First-principles data

compound; symmetry; functional; result
V8O15; P-1; r²SCAN+U; "elastic tensor component C45 -1.1 GPa; elastic tensor component C46 11.2 GPa; elastic tensor component C56 -18.6 GPa"
monoclinic Ba₃Ag₄Al₂; C2/m; DFT-r2SCAN; elastic tensor component C46 -5.1 GPa
monoclinic CaSb₂F₈; C2/m; r²SCAN+rVV10; "elastic tensor component C44 16.2 GPa; elastic tensor component C55 29.0 GPa; elastic tensor component C66 7.9 GPa; elastic tensor component C15 -2.0 GPa; elastic tensor component C25 12.9 GPa; elastic tensor component C35 7.5 GPa"
orthorhombic Cr₂MnSi; Immm; DFT-r2SCAN; "elastic tensor component C11 279 GPa; elastic tensor component C12 95.5 GPa; elastic tensor component C13 33.3 GPa; elastic tensor component C22 417 GPa; elastic tensor component C23 73.7 GPa; elastic tensor component C33 299 GPa"
monoclinic Sr₃Ta₂O₈; C2/c; DFT-r2SCAN; "elastic tensor component C11 129 GPa; elastic tensor component C12 80.8 GPa; elastic tensor component C13 55.1 GPa; elastic tensor component C22 157 GPa; elastic tensor component C23 81.3 GPa; elastic tensor component C33 162 GPa"
tetragonal ZrAg₅; P4/mmm; DFT-r2SCAN; "elastic tensor component C11 128 GPa; elastic tensor component C12 80.6 GPa; elastic tensor component C13 92.5 GPa; elastic tensor component C33 132 GPa; elastic tensor component C44 54.2 GPa; elastic tensor component C66 15.8 GPa"
tetragonal ZrIr₄Sn₆; I4̄2m; DFT-r2SCAN; "elastic tensor component C11 225 GPa; elastic tensor component C12 97.1 GPa; elastic tensor component C13 97.2 GPa; elastic tensor component C33 245 GPa; elastic tensor component C44 53.8 GPa; elastic tensor component C66 39.5 GPa"
monoclinic Nb₄BSe₅; C2/m; DFT-r2SCAN; "elastic tensor component C11 131 GPa; elastic tensor component C12 21.6 GPa; elastic tensor component C13 23.7 GPa; elastic tensor component C22 203 GPa; elastic tensor component C23 53.0 GPa; elastic tensor component C33 152 GPa"
La2Pd4CuGe3; P-4m2; DFT-r2SCAN; "elastic tensor component C11 173 GPa; elastic tensor component C12 65.8 GPa; elastic tensor component C13 107 GPa; elastic tensor component C33 156 GPa; elastic tensor component C44 38.0 GPa; elastic tensor component C66 11.4 GPa"
monoclinic ScRhO₃; P2₁/c; DFT-r2SCAN; "elastic tensor component C44 64.2 GPa; elastic tensor component C55 70.3 GPa; elastic tensor component C66 64.1 GPa; elastic tensor component C15 27.7 GPa; elastic tensor component C25 20.7 GPa; elastic tensor component C35 15.5 GPa"
SrSb2F12; P-1; r²SCAN+rVV10; "elastic tensor component C11 67.6 GPa; elastic tensor component C12 13.4 GPa; elastic tensor component C13 14.2 GPa; elastic tensor component C22 55.7 GPa; elastic tensor component C23 17.4 GPa; elastic tensor component C33 44.8 GPa"
hexagonal Zr₆MoTe₂; P6̄2m; DFT-r2SCAN; "elastic tensor component C11 171 GPa; elastic tensor component C12 80.2 GPa; elastic tensor component C13 86.4 GPa; elastic tensor component C33 170 GPa; elastic tensor component C44 65.5 GPa"
γ-TiCu; P4/nmm; DFT-r2SCAN; "elastic tensor component C11 199 GPa; elastic tensor component C12 115 GPa; elastic tensor component C13 116 GPa; elastic tensor component C33 210 GPa; elastic tensor component C44 87.0 GPa; elastic tensor component C66 95.7 GPa"
triclinic Rh₄IrPt₅; P1̄; DFT-r2SCAN; "elastic tensor component C45 2.3 GPa; elastic tensor component C46 15.3 GPa; elastic tensor component C56 5.0 GPa"
rhombohedral Ba₂AuP; R3m; r²SCAN+rVV10; "elastic tensor component C11 47.3 GPa; elastic tensor component C12 22.3 GPa; elastic tensor component C13 19.2 GPa; elastic tensor component C33 47.9 GPa; elastic tensor component C44 16.9 GPa; elastic tensor component C14 -3.2 GPa"
monoclinic La₃AsO₃; C2/m; DFT-r2SCAN; elastic tensor component C46 2.3 GPa
monoclinic C₁₀H₈Ag₃ClN₂O₄S₂; C2/c; r²SCAN+rVV10; elastic tensor component C46 1.2 GPa
monoclinic C₄H₄CoN₂O₆V₂; C2/c; r²SCAN+rVV10; elastic tensor component C46 -1.0 GPa
triclinic BaAl₂GeS₆; P1; DFT-r2SCAN; "elastic tensor component C45 3.4 GPa; elastic tensor component C46 1.6 GPa; elastic tensor component C56 3.6 GPa"
monoclinic Mg₂MnNbN₄; P2/m; DFT-r2SCAN; "elastic tensor component C11 433 GPa; elastic tensor component C12 82.2 GPa; elastic tensor component C13 87.3 GPa; elastic tensor component C22 365 GPa; elastic tensor component C23 67.1 GPa; elastic tensor component C33 400 GPa"
Sr2RhAl; R3m; r²SCAN+rVV10; "elastic tensor component C11 62.2 GPa; elastic tensor component C12 38.2 GPa; elastic tensor component C13 11.9 GPa; elastic tensor component C33 35.8 GPa; elastic tensor component C44 4.9 GPa; elastic tensor component C14 1.9 GPa"
NiIr2Zn5; I4/mmm; DFT-r2SCAN; "elastic tensor component C11 194 GPa; elastic tensor component C12 186 GPa; elastic tensor component C13 167 GPa; elastic tensor component C33 232 GPa; elastic tensor component C44 120 GPa; elastic tensor component C66 117 GPa"
monoclinic Mn₂Pd₃Pt₄; C2/m; DFT-r2SCAN; "elastic tensor component C11 285 GPa; elastic tensor component C12 165 GPa; elastic tensor component C13 132 GPa; elastic tensor component C22 257 GPa; elastic tensor component C23 173 GPa; elastic tensor component C33 292 GPa"
orthorhombic Mn₃Ir; Pmmn; DFT-r2SCAN; "elastic tensor component C11 275 GPa; elastic tensor component C12 62.3 GPa; elastic tensor component C13 72.7 GPa; elastic tensor component C22 237 GPa; elastic tensor component C23 110 GPa; elastic tensor component C33 210 GPa"